Calculated properties

r²SCAN run on Fe4NiPt2 (I4/mmm, tetragonal) finished: net spin moment = 2.0 μB per atom
r²SCAN run on B5C38N5 (Cm, monoclinic) finished: G = 106 GPa, Young's modulus = 255 GPa
r²SCAN run on FeCoP (P-62m, hexagonal) finished: G = 109 GPa, Young's modulus = 278 GPa
r²SCAN run on FeNi5Ge2 (I4_1/amd, tetragonal) finished: G = 58 GPa, Young's modulus = 159 GPa
r²SCAN run on Ti3Ir8Ga(111) surface (P4/mmm, tetragonal) finished: E_vac − E_F = 4.5 eV
r²SCAN run on Y2BiSe (P63/mmc) finished: V/N = 28 Å^3/atom
r2SCAN+rVV10 run on In3AsS3 (Cm, monoclinic) finished: E_f = -0.6 eV/atom
r²SCAN run on ZrTcO4 (P2/c, monoclinic) finished: K_0 = 203 GPa